First-principles data

Crystal  System  Theory  Remark  ¹⁷O quadrupolar coupling constant C_Q [MHz]
amorphous InGaZnO4  O atom (bonded to 2 In and 1 Ga at 1.88 to 2.16 Å), defect-free, quenched sample 5  LAK on r2SCAN geometries  such values missed their lab check; a learned potential made the glass  4.20